PBEsol predicts that the Σ39 (752)[-111] symmetric tilt grain boundary in diamond-cubic Si (remark: from thin grains and few k-points, so it can be tenths of an eV off) has a highest occupied level minus bulk valence band maximum of -0.06 eV and a lowest unoccupied level relative to the bulk conduction band minimum of 0.20 eV.
PBEsol predicts that m-HfO$_2$ (101) twin boundary (remark: from thin grains and few k-points, so it can be tenths of an eV off) has a highest occupied level minus bulk valence band maximum of -0.03 eV and a lowest unoccupied level relative to the bulk conduction band minimum of 0.19 eV.
PBEsol predicts that the diamond-cubic C Σ3 (22-1)/(001)[1-10] ATGB (remark: from thin grains and few k-points, so it can be tenths of an eV off; the two grains' band edges are offset, which narrows the gap; a lower structure may exist) has a highest occupied level minus bulk valence band maximum of -0.02 eV and a lowest unoccupied level relative to the bulk conduction band minimum of -2.60 eV.